Computed values

β-sodium disulfide, uniaxial strain ∥ [0001]: +1%; PBE (remark: doubtful); average high-frequency dielectric constant 4.043; direction-averaged n(0) 2.011
CdHgBr2I2 (space group Pmm2, No. 25); PBE+D3(BJ); average high-frequency dielectric constant 4.911; direction-averaged n(0) 2.216
Al2Te3 (space group R3); PBEsol (remark: doubtful); average high-frequency dielectric constant 8.909; direction-averaged n(0) 2.985
Al2GeSiO7 (space group Cm, No. 8); r2SCAN+D3(BJ)-ATM; average high-frequency dielectric constant 3.000; direction-averaged n(0) 1.732